Computed values

Formula, Symmetry, Method, Result
trigonal LiCdGaF6, P-31c, r²SCAN shifted to the HSE06 gap, refractive index at 589 nm (E ⊥ c) 1.49; refractive index n_c at 589 nm 1.48
monoclinic Tl5LaS4, C2/m, r²SCAN+rVV10 shifted to the HSE06 gap, "refractive index at 589 nm in a direction 23° from the a axis 3.64; n_b(589 nm) 3.85; refractive index (589 nm, 46° from c) 4.17"
monoclinic Tl4CeTe4, C2/m, r²SCAN+rVV10 shifted to the HSE06 gap, "refractive index at 589 nm in a direction 19° from the a axis 3.69; n_b(589 nm) 3.99; refractive index (589 nm, 49° from c) 3.93"
orthorhombic MgAlF5, P2_12_12_1, r²SCAN shifted to the HSE06 gap, a-axis refractive index at 589 nm 1.38; n_b(589 nm) 1.39; refractive index n_c at 589 nm 1.39
monoclinic RbUOS2, P2_1/m, r²SCAN+rVV10 shifted to the HSE06 gap, "refractive index at 589 nm in a direction 32° from the a axis 1.95; refractive index (589 nm, 47° from c) 2.09; n_b(589 nm) 2.23"
monoclinic C7H15F6N2O2P, P2_1, r²SCAN+rVV10 shifted to the HSE06 gap, "refractive index (589 nm, 18° from c) 1.52; n_b(589 nm) 1.52; refractive index at 589 nm in a direction 33° from the a axis 1.59"
triclinic Cs4ZnGe2O7, P-1, r²SCAN shifted to the HSE06 gap, "RI at 589 nm (vibration direction 6° from b) 1.68; refractive index at 589 nm in a direction 14° from the a axis 1.69; refractive index (589 nm, 42° from c) 1.72"
monoclinic MnPuCl5, C2/c, r²SCAN+U+rVV10 shifted to the HSE06 gap, "n_b(589 nm) 1.70; refractive index at 589 nm in a direction 13° from the a axis 1.71; refractive index (589 nm, 41° from c) 1.75"